Simulation summary

When a bilayer of α-In2Se3-type Ga2Te3 (fourfold side down) on α-In2Se3-type Ga2Te3 (fourfold side up) with its upper layer shifted 1/6 of the cell's long diagonal from AcBbA AcCbA stacking (sites lettered from the bottom, anions in capitals, AcBbA BaAcB is at 1/3) is calculated with r²SCAN+rVV10 (remark: not checked against measurements; a layer's own planes slip at some shifts, so it may keep its form only by symmetry), the energy relative to AcBbA BaAcB stacking is 14.09 meV per unit cell and the d_int (distance between the layers' facing atomic planes) is 3.614 angstrom.